r2SCAN meta-GGA predicts that a Zn atom (bonded to 4 O and 1 H; to 5 O without the defect; 1.78 Å from the defect) at an O vacancy holding one H (charge +1; as H on metal; the missing O was bonded to 1 Ga and 3 Zn; nearest metals Zn at 1.7 Å, Zn at 2.0 Å, Ga at 2.1 Å, Zn at 2.9 Å and Ga at 3.4 Å) in amorphous Ga-Zn-O with Ga:Zn = 1:1 (remark: such values missed their lab check; a learned potential made the glass) has a ⁶⁷Zn quadrupolar coupling constant C_Q of -16.8 MHz and an asymmetry parameter of the nuclear quadrupole interaction of 0.52.

harmonic transition-state theory on optB88-vdW//rev-vdW-DF2 gives the decomposition of adsorbed BOC(CF₃)(CHC(CF₃)(O)) to adsorbed hexafluoroacetylacetonate and an adsorbed boron atom on Rh(100) (hfac: hexafluoroacetylacetonate) (remark: the same calculation in rev-vdW-DF2 missed its lab check on barriers) a log10(kf/s⁻¹) at 200 °C of 1.8, a log10(kf/s⁻¹) at 300 °C of 3.8, a log10(kf/s⁻¹) at 400 °C of 5.2 and a log₁₀(k_−1/s⁻¹), reverse step, per site with θ = 1 for each reacting adsorbate, T = 300 °C of 4.8.

r2SCAN meta-GGA predicts that an added carbon atom in amorphous Ta₅₀Si₂₀N₃₀ (in one cell, at the highest saddle of the easiest endless path, with nearby atoms Si 1.91, Ta 2.11, Ta 2.15, Ta 2.33, Ta 2.53 Å away) (remark: a learned potential made the glass) has an atoms-in-molecules (AIM) net charge on the C atom of -1.75 e, a rough estimate of the partial volume of carbon of 4.0 Å^3 and a maximum host-atom displacement (N atom) of 0.17 angstrom.

ωB97M-V/SMD//B3LYP-D4 gives IM2 in aqueous acid hydrolysis (H₃O⁺) of the Si–O bond of the SiO₂ model cluster SiF₃–OSiH₃ (6 further explicit waters, etchant at 1 mol/L, associative path; at this point: adduct) a Wiberg index of the scissile Si–O bond to the leaving group of 0.65, an IAO charge on the central Si atom of 2.01 e and an IAO partial charge of the leaving oxygen atom of -1.00 e.